Simulation summary

## BaGd2O4 (Fd-3m)
r²SCAN results
net spin moment: 0.0 μB/atom

## Hf2Ta3Ga4 (P21/c)
r²SCAN results
average partial charge on hafnium by Bader partitioning: 1.43 e
average partial charge on tantalum by Bader partitioning: 0.62 e
average partial charge on gallium by Bader partitioning: -1.18 e

## potassium protactinium uranium selenide K$_2$PaU$_2$Se$_6$ (#12)
r2SCAN+rVV10 results
3p orbital population per K atom (occupied states): 6.0
normalized first moment of the occupied K 3p projected density of states about the VBM: -14.81 eV
6d orbital population per Pa atom (occupied states): 2.4
5f orbital population per Pa atom (occupied states): 1.8
normalized first moment of the occupied Pa 5f projected density of states about the VBM: -0.95 eV
6d orbital population per U atom (occupied states): 2.0

## gallium tin antimonide GaSn$_2$Sb (#122)
r2SCAN+rVV10 results
Fermi-level DOS including spin-orbit effects: 0.004 per eV per atom